First-principles data

We ran GGA-PBEsol on AlInGaScO6 (No. 8) (+1.6% uniaxial strain parallel to [010]) and found that its cell volume per atom is 11.9 A^3/atom.